WSO2 in #65
functional: HSE06
calculated bandgap energy: 0.00 eV

barium silver bismuth selenide BaAgBiSe3 in #11, (0 1 0) face, 8.5 Å thick
functional: r2SCAN
calculated bandgap energy: 1.67 eV

(0 1 0)-oriented Pb3CdSeTe3 surface in #38, 8.8 Å thick
functional: HSE06
calculated bandgap energy: 1.52 eV

Y-Cu-Al compound Y3CuAl5 in #189, (10-10) face, 12.0 Å thick
functional: r2SCAN+D3(BJ)-ATM
calculated bandgap energy: 0.00 eV

lithium strontium antimonide LiSrSb in #129
functional: r2SCAN
calculated bandgap energy: 1.09 eV

cadmium zinc telluride CdZn4Te5 in #82, (1 0 0) face, 9.7 Å thick
functional: r2SCAN
calculated bandgap energy: 1.78 eV

Y2SSe2 in Immm, (010) surface, 11.2 Å film
functional: WC
calculated bandgap energy: 1.34 eV

Sr-Ir-Ga compound Sr2IrGa2 in #12, (0 1 0) face, 8.7 Å thick
functional: HSE06
calculated bandgap energy: 0.00 eV

cesium strontium bismuth bromide CsSrBiBr6 in #149, (11-20) face, 7.6 Å thick
functional: HISS
calculated bandgap energy: 4.64 eV

(0 1 0)-oriented strontium trisulfide surface in #41, 16.1 Å thick
functional: HSE06
calculated bandgap energy: 2.27 eV

Pt-Pd-Cu compound PtPdCu2 in #225
functional: r2SCAN+SOC
calculated bandgap energy: 0.00 eV

InAl2NAs2 in Cm, (010) surface, 7.5 Å film
functional: r2SCAN+D3(BJ)
calculated bandgap energy: 1.53 eV